Computed values

compound & symmetry & functional & remark & mean Fermi velocity [10⁵ m/s] \\
\hline
MoAg & P21/m & DFT-PBE & doubtful & 4.723 \\